amorphous SiO2 of ordinary density, built by bond switching, one N2 molecule, at one cell's bottleneck, in a ring of 10 Si and 10 O atoms, centred 2.62 Å from the nearest atom of the undisturbed glass, closest contact N to O 2.61 Å by r2SCAN+rVV10 (remark: this method missed its lab check on average over such films; the glass is a bond-switching model) => gas permeation barrier, taken as the maximum insertion energy along the easiest path through the glass with respect to the free gas 0.25 eV, diffusion energy barrier ΔE$_{diff}$ (top of the easiest pathway through the glass, with the lowest-energy site as zero) 0.55 eV, zero-point energy correction to the permeation barrier 0.04 eV
porous low-k organosilicate glass (SiCOH) with two methyl groups per three Si atoms (simulated as Si$_{27}$C$_{18}$O$_{45}$H$_{54}$), one N2 molecule, at one cell's bottleneck, centred 2.82 Å from the nearest atom of the undisturbed glass, closest contact N to H 2.87 Å by PBE0-D3(BJ) on r2SCAN+rVV10 geometries (remark: not checked against measurements; the glass is a bond-switching model; a lower path may be missing; the top is approximate, as no saddle converged) => gas permeation barrier, taken as the maximum insertion energy along the easiest path through the glass with respect to the free gas -0.13 eV, diffusion energy barrier ΔE$_{diff}$ (top of the easiest pathway through the glass, with the lowest-energy site as zero) 0.08 eV